Simulation summary

[rev-vdW-DF2] CCHCHCHCC on Ru(0001) (remark: this method missed its lab check): formation energy (reference species: CH4(g), H2(g)) = 5.61 eV